- gas-phase formation of MoO(SiH₃)Cl₂ and HCl from MoOCl₃ and SiH₄ by silylation: PBE0-D3(BJ)//ωB97X-D3(BJ) (remark: not checked against measurements) reaction enthalpy at 298 K 54.9 kJ/mol
- homogeneous gas reaction in which Rh(CH₂CHCH₂)(CO) oxidatively adds HI to afford RhH(CH₂CHCH₂)I(CO): r²SCAN-D4//ωB97X-D3(BJ) (remark: the same calculation in ωB97M-V missed its lab check on transition metals' reaction enthalpies) reaction enthalpy at 298 K -163.2 kJ/mol